compound; space group; case; functional; remark; substitutional energy [eV]
Cr2GaC MAX phase; P63/mmc; Be substituting for Cr, 1 in 16; MACE-MPA-0 (machine-learned potential); -; 1.0
orpiment (diarsenic trisulfide); P21/c; Sb on the S site (Sb_S) (site 1 of 3), 1 of 24 replaced; rVV10; -; 1.4
strontium tin oxide; R-3c; Si on the Sn site (Si_Sn), 1 of 8 replaced; vdW-DF2; -; -1.8
AsCu3S4; P-43m; Ir on the Cu site (Ir_Cu), 1 of 12 replaced; optB88-vdW; doubtful: it includes the strain energy of another functional's geometry; 1.1
As2Ga3In3Sb4; P3m1; Pb on the In site (Pb_In) (site 1 of 3), 1 of 9 replaced; DFT (PBEsol); doubtful; 0.8
Sc3Au2Ga4; C2/m; Zn substituting for Ga (next to 1 Au and 2 Ga), 1 in 16; BEEF-vdW; doubtful: it includes the strain energy of another functional's geometry; 0.1
TiCr2; Fd-3m; Na substituting for Cr, 1 in 16; PET-OMat-S (machine-learned potential); -; 5.1
As3GaIn2; Pm; C on the As site (C_As) (site 3 of 6), 1 of 12 replaced; DFT-LDA; doubtful: it includes the strain energy of another functional's geometry; 3.0
NbSnTi2; P42/mmc; As on the Sn site (As_Sn), 1 of 8 replaced; DFT (PBEsol); -; -0.8
Ba2In3MgPd4; C222; Rb on the Ba site (Rb_Ba), 1 of 6 replaced; HSE06 hybrid DFT; -; 1.7
GaN6Sc5; C2/m; Pb on the Sc site (Pb_Sc) (site 2 of 3), 1 of 15 replaced; DFT (PBEsol); -; 7.2
ordered ZnS0.75Se0.25; Pmc21, #26; substitutional B impurity at the Zn site (site 2 of 4), on 1 of 16 sublattice sites; r2SCAN meta-GGA; -; 4.0
HgSe2Te2Zn3; P3m1; Sb on the Se site (Sb_Se) (next to 4 Zn), 1 of 8 replaced; MS-B86bl; doubtful: it includes the strain energy of another functional's geometry; 1.7
BaIrO5; P-1; Ru on the Ir site (Ru_Ir), 1 of 4 replaced; HSE06 hybrid DFT; doubtful: it includes the strain energy of another functional's geometry; -1.1
La2Au7Al3; P2/m; Ga substituting for Al (next to 2 Al and 6 Au), 1 in 6; PET-MAD-S 1.6 (machine-learned potential); -; 0.3
Cd2MgTe6Zn3; Pm; Ga on the Zn site (Ga_Zn) (site 3 of 3), 1 of 12 replaced; DFT (PBEsol); -; 0.8
HgZnSTe; P2; Bi substituting for Te (next to 1 Hg and 3 Zn), 1 in 6; DFT-LDA; doubtful: it includes the strain energy of another functional's geometry; 1.6
TaGaOCl4; -; Br substituting for Cl in a sheet, 1 in 16; r2SCAN+SOC; -; 0.4
AlBi2FeO6; R-3; Cd on the Fe site (Cd_Fe), 1 of 4 replaced; DFT (PBEsol); not the ground state; 0.8
β-zinc molybdenum oxide; -; Rh on the Mo site (Rh_Mo), 1 of 4 replaced; HSE06 hybrid DFT; doubtful: two programs disagree under PBEsol; 7.4
AlCuNiZr; P-3m1; Hg on the Al site (Hg_Al) (next to 6 Ni), 1 of 8 replaced; r2SCAN meta-GGA; -; 1.7
Mg3CdS4; P-43m; Tl substituting for Cd, 1 in 8; r2SCAN meta-GGA; -; 1.8
MoO3-II; P21/m; Y substituting for Mo, 1 in 8; optB88-vdW; doubtful: it includes the strain energy of another functional's geometry; 2.0
B6Co21Mn2; Fm-3m; Zn on the Co site (Zn_Co) (3-fold site), 1 of 21 replaced; PET-OMat-S (machine-learned potential); -; 0.7
CaGe3Rh6Sb; P-6m2; In on the Ge site (In_Ge), 1 of 9 replaced; PET-OMat-S (machine-learned potential); -; 1.1
In3Ir; Cmcm; Sn on the In site (Sn_In) (3-fold site), 1 of 18 replaced; r2SCAN meta-GGA; -; 0.3
epsilon-iron monosilicide; P213; Sn on the Fe site (Sn_Fe), 1 of 16 replaced; PET-OMat-S (machine-learned potential); -; 3.6
Ge4Ir3Pt; Pm; Al on the Ge site (Al_Ge) (next to 4 Ir and 2 Pt), 1 of 16 replaced; r2SCAN+SOC; doubtful: it includes the strain energy of another functional's geometry; -0.6
FeIr3; P4/mmm; Pb on the Ir site (Pb_Ir) (site 2 of 2), 1 of 24 replaced; HSE06 hybrid DFT; doubtful: it includes the strain energy of another functional's geometry; 1.1
HgZn3O4; Pmn21; Se substituting for O (site 2 of 3), 1 in 16; DFT-LDA; doubtful: it includes the strain energy of another functional's geometry; 2.3
GeIn2Na2Se6; Cc; Sb on the Ge site (Sb_Ge), 1 of 4 replaced; DFT-LDA; doubtful: it includes the strain energy of another functional's geometry; 1.2
Au3BaSi; I4mm; Zn on the Au site (Zn_Au) (9-fold site), 1 of 15 replaced; HSE06 hybrid DFT; -; 0.2